Computed values

Crystal  Case  Method  Remark  Shortest edge length of the pseudo-cubic unit cell [Å]  Intermediate-length cell edge in the pseudocubic setting [Å]  Largest of the three pseudocubic cell lengths [Å]
antipolar o-Hf₀.₅Zr₀.₅O₂ (Pbca) doped with 3.12 cat.% Gd and with F on 1.56% of the anion sites  σ = 0, single SQS configuration, Zr₁₆Hf₁₅GdO₆₃F  GGA-PBEsol  not checked against measurements  5.020  5.075  5.243
antipolar orthorhombic (Pbca) Hf0.5Zr0.5O2 with Al on 6.25% of the cation sites, compensating vacancies on 1.56% of the O sites and uncompensated vacancies on 1.56% of the O sites  stress-free, one quasi-random Hf15Zr15Al2O62 cell  r²SCAN+rVV10  not checked against measurements  4.995  5.048  5.208
P21/c Hf₀.₅Zr₀.₅O₂ with 3.12% of the cations replaced by Mg, charge-balanced by O vacancies at 1.56% site concentration  ε_xx = ε_yy = +2% referred to the polar phase's (111) plane, this phase's own lowest-energy orientation, one SQS realization, Zr₁₆Hf₁₅MgO₆₃  r²SCAN+rVV10  not checked against measurements  4.960  5.111  5.318
titanium-doped HfO₂, monoclinic P21/c polymorph, 12.5% cation-site doping  ε_xx = ε_yy = +2% referred to the polar phase's (001) plane, this phase's own lowest-energy orientation, one SQS realization, Hf₂₈Ti₄O₆₄  GGA-PBEsol  not checked against measurements  5.077  5.078  5.312
6.25 cat.% Al + 3.12 cat.% Si co-doped tetragonal Hf₀.₅Zr₀.₅O₂ (P42/nmc) with compensating O vacancies on 1.56% of O sites  σ = 0, single SQS configuration, Zr₁₅Hf₁₄Al₂SiO₆₃  HSE  not checked against measurements; the tetragonal cell is distorted, and is tetragonal only on average  5.045  5.066  5.207
tetragonal P42/nmc HfO₂ with La substituting 18.8% of the cation sites and charge-compensating vacancies on 4.69% of the O sites  σ = 0, single SQS configuration, Hf₂₆La₆O₆₁  r²SCAN+rVV10  not checked against measurements; the tetragonal cell is distorted, and is tetragonal only on average  5.162  5.179  5.228
Sc:ZrO₂ in the antipolar Pbca phase, 6.25 cation% Sc, with compensating V_O on 1.56% of O sites  ε_xx = ε_yy = -2% referred to the polar phase's (001) plane, this phase's own lowest-energy orientation, one SQS realization, Zr₃₀Sc₂O₆₃  r²SCAN+rVV10  not checked against measurements  4.959  5.155  5.263
antipolar orthorhombic (Pbca) HfO2 with Y on 3.12% of the cation sites, Sc on 3.12% of the cation sites and compensating vacancies on 1.56% of the O sites  stress-free, one quasi-random Hf30YScO63 cell  r²SCAN+rVV10  not checked against measurements  5.003  5.069  5.224
antipolar orthorhombic (Pbca) ZrO2 with Ge on 6.25% of the cation sites  clamped to the polar phase's (111) plane at -2% biaxial strain, in its own lowest orientation, one quasi-random Zr30Ge2O64 cell  r²SCAN+rVV10  not checked against measurements  4.994  5.036  5.219
tetragonal HfO₂:Gd,Ta (P42/nmc, 12.5% Gd and 12.5% Ta relative to all cations)  σ = 0, single SQS configuration, Hf₂₄Gd₄Ta₄O₆₄  r²SCAN+rVV10  not checked against measurements  5.097  5.108  5.175
monoclinic (P21/c) HfO2 with La on 6.25% of the cation sites and compensating vacancies on 1.56% of the O sites, with the dopants filling adjacent cation planes in turn, normal to the polar phase's c axis  stress-free, Hf30La2O63 cell  GGA-PBEsol  not checked against measurements  5.141  5.208  5.295
titanium-doped Hf₀.₅Zr₀.₅O₂, monoclinic P21/c polymorph, 12.5% cation-site doping  ε_xx = ε_yy = +2% referred to the polar phase's (001) plane, this phase's own lowest-energy orientation, one SQS realization, Hf₁₄Zr₁₄Ti₄O₆₄  GGA-PBEsol  not checked against measurements  5.091  5.092  5.330
P21/c Hf₀.₅Zr₀.₅O₂ with 9.38% of the cations replaced by Ba, charge-balanced by O vacancies at 4.69% site concentration  σ = 0, single SQS configuration, Zr₁₅Hf₁₄Ba₃O₆₁  DFT-LDA  not checked against measurements  5.113  5.218  5.257
P21/c ZrO₂ with 6.25% of the cations replaced by Mg, charge-balanced by O vacancies at 3.12% site concentration  σ = 0, single SQS configuration, Zr₃₀Mg₂O₆₂  r²SCAN  not checked against measurements  5.158  5.192  5.326
Hf₀.₅Zr₀.₅O₂:La,P (6.25 and 6.25 cat%, respectively) in the monoclinic P21/c phase  σ = 0, single SQS configuration, Hf₁₄Zr₁₄La₂P₂O₆₄  r²SCAN  not checked against measurements  5.192  5.214  5.397
antipolar Pbca-ZrO₂ with 6.25% of the host cations replaced by yttrium and 6.25% by niobium  ε_xx = ε_yy = -2% referred to the polar phase's (001) plane, this phase's own lowest-energy orientation, one SQS realization, Zr₂₈Y₂Nb₂O₆₄  r²SCAN  not checked against measurements  4.979  5.187  5.277
tetragonal (P42/nmc) HfO2 with La on 12.5% of the cation sites and compensating vacancies on 3.12% of the O sites, with the dopants clustered on neighbouring sites  stress-free, Hf28La4O62 cell  r²SCAN  not checked against measurements; the tetragonal cell is distorted, and is tetragonal only on average  5.145  5.169  5.231
monoclinic HfO₂, space group P21/c  coherent with the (111) plane of the polar phase at +1% biaxial strain, in its own most stable orientation  r²SCAN+rVV10  not checked against measurements  4.909  5.065  5.279
centrosymmetric orthorhombic (Pbcn) HfO₂ with Ti dopants on 6.25% of the metal sites  ε_xx = ε_yy = -2% referred to the polar phase's (001) plane, this phase's own lowest-energy orientation, one SQS realization, Hf₃₀Ti₂O₆₄  GGA-PBEsol  not checked against measurements  4.899  5.114  5.711
non-polar Pbcn phase of Hf₀.₅Zr₀.₅O₂ with 12.5% of the cations replaced by Sc and 12.5% by Ta  σ = 0, single SQS configuration, Hf₁₂Zr₁₂Sc₄Ta₄O₆₄  r²SCAN+rVV10  not checked against measurements  4.902  5.193  5.698
tetragonal HfO₂:La,W (P42/nmc, 6.25% La and 3.12% W relative to all cations)  σ = 0, single SQS configuration, Hf₂₉La₂WO₆₄  r²SCAN+rVV10  not checked against measurements; the tetragonal cell is distorted, and is tetragonal only on average  5.088  5.105  5.215
silicon-doped Hf₀.₅Zr₀.₅O₂, monoclinic P21/c polymorph, 6.25% cation-site doping  ε_xx = ε_yy = -1% referred to the polar phase's (111) plane, this phase's own lowest-energy orientation, one SQS realization, Hf₁₅Zr₁₅Si₂O₆₄  DFT-LDA  not checked against measurements; the monoclinic phase is strongly distorted  4.982  5.112  5.320
P21/c-phase HfO₂ with 12.5% of cation sites La, 6.25% of cation sites Ti and 3.12% of O sites vacant to compensate charge  σ = 0, single SQS configuration, Hf₂₆La₄Ti₂O₆₂  DFT-LDA  not checked against measurements  5.094  5.171  5.255
tetragonal (P42/nmc) Hf0.5Zr0.5O2 with Ce on 6.25% of the cation sites  clamped to the polar phase's (111) plane at -2% biaxial strain, in its own lowest orientation, one quasi-random Hf15Zr15Ce2O64 cell  GGA-PBEsol  not checked against measurements; the tetragonal cell is distorted, and is tetragonal only on average  5.131  5.139  5.287
tetragonal HfO₂:Sc,Ta (P42/nmc, 12.5% Sc and 12.5% Ta relative to all cations)  σ = 0, single SQS configuration, Hf₂₄Sc₄Ta₄O₆₄  r²SCAN  not checked against measurements; the tetragonal cell is distorted, and is tetragonal only on average  5.053  5.058  5.218
HfO₂ in the centrosymmetric orthorhombic Pbcn structure with niobium substituting for 12.5% of the cations and nitrogen for 6.25% of the anions  σ = 0, single SQS configuration, Hf₂₈Nb₄O₆₀N₄  r²SCAN+rVV10  not checked against measurements  4.890  5.183  5.713
antipolar orthorhombic (Pbca) HfO2 with Fe on 6.25% of the cation sites and compensating vacancies on 1.56% of the O sites  stress-free, one quasi-random Hf30Fe2O63 cell  GGA-PBEsol  not checked against measurements  4.985  5.049  5.201
antipolar Pbca phase of Hf₀.₅Zr₀.₅O₂ with 9.38% Ge substitution on the cation sublattice  σ = 0, single SQS configuration, Zr₁₅Hf₁₄Ge₃O₆₄  DFT-LDA  not checked against measurements  4.947  5.006  5.163
antipolar orthorhombic (Pbca) Hf0.5Zr0.5O2 with Mg on 3.12% of the cation sites and compensating vacancies on 1.56% of the O sites  stress-free, one quasi-random Zr16Hf15MgO63 cell  r²SCAN  not checked against measurements  5.025  5.092  5.243
P21/c-phase Hf₀.₅Zr₀.₅O₂ doped with scandium (6.25% of cations), with oxygen vacancies on 1.56% of oxygen sites for charge compensation and on another 3.12% without compensation  σ = 0, single SQS configuration, Hf₁₅Zr₁₅Sc₂O₆₁  HSE  not checked against measurements  5.141  5.176  5.299
antipolar o-HfO₂ (Pbca) doped with 12.5 cat.% Y and with F on 6.25% of the anion sites  σ = 0, single SQS configuration, Hf₂₈Y₄O₆₀F₄  DFT-LDA  not checked against measurements  5.002  5.057  5.201
tetragonal P42/nmc HfO₂ with Sm substituting 12.5% of the cation sites and charge-compensating vacancies on 3.12% of the O sites  σ = 0, single SQS configuration, Hf₂₈Sm₄O₆₂  GGA-PBEsol  not checked against measurements; the tetragonal cell is distorted, and is tetragonal only on average; nearer to cubic than to tetragonal  5.110  5.128  5.128